First-principles data

1. Ba$_{2}$B$_{6}$O$_{13}$H$_{4}$ [P2$_{1}$]: r2SCAN+rVV10 E$_{coh}$ 6.02 eV atom⁻¹
2. ytterbium hexaboride (YbB$_{6}$) [Pm-3m]: r2SCAN E$_{coh}$ 6.09 eV atom⁻¹
3. InF3 [R-3c], on the r2SCAN structure: RPA E$_{coh}$ 3.85 eV atom⁻¹ [measured: cohesive energy 4.31 eV per atom (heats of formation)]
4. 3R-zirconium(II) chloride, geometry optimized at the r²SCAN+rVV10 level: diffusion Monte Carlo E$_{coh}$ 4.83 eV atom⁻¹
5. AuBe5-type Ni$_{5}$Zr [F-43m]: r2SCAN E$_{coh}$ 5.13 eV atom⁻¹
6. B1 yttrium(III) nitride: r2SCAN E$_{coh}$ 6.41 eV atom⁻¹ [measured: cohesive energy 1197 kJ/mol (heats of formation)]
7. AlB2-type vanadium diboride [P6/mmm]: r2SCAN+rVV10 E$_{coh}$ 6.63 eV atom⁻¹ [measured: cohesive energy 438.2 kcal/mol (derived from the formation enthalpy)]
8. Pb$_{2}$RbCl$_{5}$ [P2$_{1}$/c]: r2SCAN E$_{coh}$ 3.23 eV atom⁻¹
9. CrSc$_{3}$O$_{6}$ [R-3]: r2SCAN E$_{coh}$ 6.77 eV atom⁻¹
10. GdFe3(BO3)4 [R32]: r2SCAN E$_{coh}$ 6.24 eV atom⁻¹
11. jeppeite (potassium hexatitanate) [C2/m]: r2SCAN+rVV10 E$_{coh}$ 6.50 eV atom⁻¹
12. GaGd$_{4}$SbS$_{9}$ [Aea2]: r2SCAN E$_{coh}$ 4.98 eV atom⁻¹
13. cubic Laves phase Co$_{2}$Zr, structure from r2SCAN relaxation: RPA E$_{coh}$ 5.01 eV atom⁻¹
14. haydeeite (Cu$_{3}$MgO$_{6}$H$_{6}$Cl$_{2}$): r2SCAN E$_{coh}$ 3.81 eV atom⁻¹
15. MnP-type PdGe [Pnma]: r2SCAN E$_{coh}$ 4.41 eV atom⁻¹
16. L12 Pd$_{3}$Y: r2SCAN E$_{coh}$ 4.99 eV atom⁻¹